GaSb (space group F-43m) doped with 5.5×10²⁰ cm⁻³ Zn occupying 3.12% of the Ga sublattice, regular array of uncharged dopant atoms, r2SCAN+rVV10-optimized cell of the undoped host, spin-orbit effects omitted by TASK on r2SCAN geometries (remark: not checked against measurements) → impurity scattering potential for holes (rms matrix element times cell volume) at q = 0.52 Å⁻¹ and 0.30 eV from the valence band edge 50 eV Å³
BAs (F-43m) with a substitutional silicon concentration of 1.1×10²¹ cm⁻³ (3.12% of the arsenic sublattice), non-SOC calculation, ordered array of neutral impurities, host at its undoped r2SCAN lattice constants by TASK on r2SCAN geometries (remark: not checked against measurements) → impurity scattering potential for holes (rms matrix element times cell volume) at q = 0.66 Å⁻¹ and 0.48 eV from the valence band edge 45 eV Å³
SiGe (F-43m) with a substitutional cadmium concentration of 1.5×10²¹ cm⁻³ (6.25% of the silicon sublattice), long-range-ordered alloy, regularly spaced neutral dopants, constrained to the pristine r2SCAN cell, no SO coupling by HSE06 on r2SCAN geometries (remark: not checked against measurements) → impurity scattering potential for holes (rms matrix element times cell volume) at q = 0.80 Å⁻¹ and 0.36 eV from the valence band edge 240 eV Å³
BAs (F-43m) with Ge on 3.12% of the As sites (1.1×10²¹ cm⁻³), periodic array of neutral dopants, at the undoped r2SCAN lattice, no spin-orbit coupling by r2SCAN (remark: not checked against measurements) → impurity scattering potential for holes (rms matrix element times cell volume) at q = 0.66 Å⁻¹ and 0.48 eV from the valence band edge 56 eV Å³
InP (space group F-43m) doped with 6.1×10²⁰ cm⁻³ Ca occupying 3.12% of the In sublattice, regular array of uncharged dopant atoms, r2SCAN+rVV10-optimized cell of the undoped host, spin-orbit effects omitted by r2SCAN (remark: not checked against measurements) → impurity scattering potential for holes (rms matrix element times cell volume) at q = 0.53 Å⁻¹ and 0.23 eV from the valence band edge 48 eV Å³
ZnTe (space group F-43m) doped with 2.8×10²⁰ cm⁻³ P occupying 1.56% of the Te sublattice, regular array of uncharged dopant atoms, r2SCAN+rVV10-optimized cell of the undoped host, spin-orbit effects omitted by TASK on r2SCAN geometries (remark: not checked against measurements) → impurity scattering potential for holes (rms matrix element times cell volume) at q = 0.45 Å⁻¹ and 0.14 eV from the valence band edge 21 eV Å³